Computed values

Q: What does DFT (r2SCAN) give for LaAgSi2 in P21/m?
A: The number of electrons in occupied 3p states per Si atom is 2.9 and the band center ε_3p − EF of occupied Si states is -3.62 eV.

Task: estimate the r2SCAN+U result for Ba₃Ce₂O₅F₂ in I4/mmm.
Answer: effective mass of electrons in the (001) plane 0.63 m₀ and effective mass of electrons along the crystallographic c axis 5.0 m₀

Q: What does DFT (r2SCAN) give for HgThV₂O₈ in I-4m2?
A: The ΔEf is -2.61 eV atom⁻¹.

Q: What does DFT (r2SCAN) give for SrMgPd2Ga2 in P-3m1?
A: The Sr-4d N(EF) per eV per Sr atom is 0.41, the Pd-4d N(EF) per eV per Pd atom is 0.23, the Ga-4s N(EF) per eV per Ga atom is 0.054 and the Ga-4p N(EF) per eV per Ga atom is 0.77.